Computed values

| Formula | Symmetry | Theory | Result |
|---|---|---|---|
| Pb2P2S6 | P21/c | r2SCAN+rVV10 | V/N 23.2 Å3/atom |
| Ba2Cd2I | P63/mmc | phonons alone in PBEsol, at 300 K | electron MFP at 300 K 6.3 nm |
| RuTe2 | Pa-3 | r2SCAN meta-GGA | total (electronic + ionic) dielectric constant 24.3 |
| SrPd2Al2 | I4/mmm | r2SCAN meta-GGA | photon-energy span of the hyperbolic band 0.00 eV; CIE 1976 a,b chroma 14; lightness L* 91; a* (redness/greenness) -3; CIE b* 14; minimum plasma frequency over polarization directions 3.85 eV |